Simulation summary

CdIn2GeAs4 (I-42m), (001) surface, ending in half a plane of In over 2 As / r2SCAN+rVV10 / surface energy 0.87 J/m²
La2Pd2Bi (P4/mbm), (201) surface, ending in Pd over La / r2SCAN+rVV10 / surface energy 0.94 J/m²
(11-20) B82 Ni₂In surface, Ni₂In-terminated, with Ni₂In beneath / r2SCAN / surface energy 1.37 J/m²
(001) GdNiAl₂ surface (Cmcm, #63), Al-terminated, with GdNi beneath / r2SCAN / surface energy 1.76 J/m²
(100) Ca₂NF surface (Fd-3m, #227), Ca-terminated, with NF beneath / r2SCAN / surface energy 0.69 J/m²
(111) NbCoRuPt surface (Pmmm, #47), NbCoRuPt-terminated, with NbCoRuPt beneath / r2SCAN / surface energy 2.39 J/m²
(110) LaPd surface (Cmcm, #63), La-terminated, with Pd beneath / r2SCAN / surface energy 1.10 J/m²
(101) TlAgS surface (Pnma, #62), Ag-terminated, with Tl₂S beneath / r2SCAN / surface energy 0.30 J/m²
(110) Co₂AlB₂ surface (Cmmm, #65), Co-terminated, with B beneath / r2SCAN / surface energy 2.64 J/m²
(001) NbSiP surface (P4/nmm, #129), P-terminated, with Nb beneath / r2SCAN / surface energy 1.18 J/m²
ZrSeS2 (P21/m), (102) surface, ending in half a plane of S over half a plane of S, Zr, half a plane of S, Se, Se, half a plane of S and Zr / r2SCAN+rVV10 / surface energy 0.38 J/m²
(101) MgAl₂ surface (I4₁/amd, #141), Al-terminated, with Al, Al and Mg beneath / r2SCAN / surface energy 0.93 J/m²
Mn3GaN (Pm-3m), (110) surface, ending in half a plane of Mn over MnGaN / r2SCAN / surface energy 1.46 J/m²
(010) SnS surface (Cmcm, #63), Sn-terminated, with S beneath / r2SCAN+rVV10 / surface energy 0.11 J/m²
GaF3 (R-3c), (11-20) surface, ending in half a plane of F over half a plane of F and F / r2SCAN / surface energy 0.86 J/m²
(10-11) SrCa₂Ag₂Al₇ surface (R-3m, #166), terminated by a half-occupied layer of Sr, with Al beneath / r2SCAN / surface energy 0.99 J/m²
Mg(NO3)2·2H2O (P21/c), (100) surface, ending in O over H / r2SCAN+rVV10 / surface energy 0.25 J/m²
(110) Ba₂MnSi₂O₇ surface (C2/c, #15), O-terminated, with O and BaSi beneath / r2SCAN+U / surface energy 0.70 J/m²
(101) Zr₃Pd₄Bi₂Sb₂ surface (I-42m, #121), terminated by a half-occupied layer of Bi, with Pd beneath / r2SCAN / surface energy 1.28 J/m²
(010) YMoO₄ surface (C2/c, #15), terminated by 2 O, with Y beneath / r2SCAN+U / surface energy 0.87 J/m²
(110) C15 TaCr₂ surface, terminated by a half-occupied layer of Cr, with TaCr beneath / r2SCAN / surface energy 3.55 J/m²
MgNb2O6 (Pbcn), (100) surface, ending in half a plane of Mg over O / r2SCAN / surface energy 1.40 J/m²
(001) beta-WB surface, terminated by a half-occupied layer of WB, with WB beneath / r2SCAN / surface energy 3.51 J/m²
(011) MnSeO₄·5H₂O surface (P-1, #2), terminated by O (out of OH), with a half-occupied layer of H, H (out of OH) and H beneath / r2SCAN+U+rVV10 / surface energy 0.32 J/m²